First-principles data

RaAg2SiS4 [I222], +2.4% shear strain between [010] and [001] by HSE06 -> conduction-band effective mass 0.25 m_e
Ga₃In₃PSb₅ [Pmm2, No. 25], (001) biaxial strain, ε∥ = -3.6%, ε⊥ = 0 by r²SCAN (remark: doubtful) -> ΔE vs. the undeformed cell 27.50 meV atom⁻¹
Al₅P₂AsSb₂ [I4̄m2, No. 119] by r²SCAN -> conduction-band effective mass 0.34 m_e
Mo₂NbTe₆ [P6̄m2, No. 187] by rev-vdW-DF2 -> ΔEf -0.30 eV per atom
Sr3RuFe2O9 [P-3m1], +1% biaxial strain in the (11-20) plane by PET-OMat-S (machine-learned potential) -> atomic volume 12.6 A^3/atom
K2NiBr4 [I4/mmm] by AM05 (remark: doubtful) -> ΔEf -1.22 eV per atom
CuCl₂, two-dimensional crystal, +1.2% in-plane uniaxial strain perpendicular to the shortest lattice vector by r²SCAN -> maximum atom-resolved spin moment 0.550 μ_B, ΔE vs. the undeformed cell -0.036 meV atom⁻¹, in-plane uniaxial stress (+ tensile, − compressive) 0.131 N/m
AuCs₅O₂Te [P4/mmm, No. 123], +1.5% [001] uniaxial strain, lateral dimensions fixed by HSE06 -> mean nearest-neighbor separation 2.790 angstrom, shortest bond length from Te to its first coordination sphere 4.016 angstrom, longest center-to-vertex distance in the Te coordination polyhedron 4.244 angstrom
Ba2Ru4As3P [Amm2] by GGA-PBEsol (remark: without LO-TO splitting) -> highest phonon wavenumber at q = 0 (without LO–TO splitting) 380 1/cm
C₈H₄N₂ [P2₁/c, No. 14], at p = 3 GPa by HSE06+D3 -> calculated direct band gap 3.857 eV
C₄H₈N₂Se₄ [C2/m, No. 12] by rVV10 -> atomic volume 15.3 A^3/atom
Sc₄Si₃GeO₁₄ [R3̄m, No. 166] by B1WC -> calculated energy gap 5.24 eV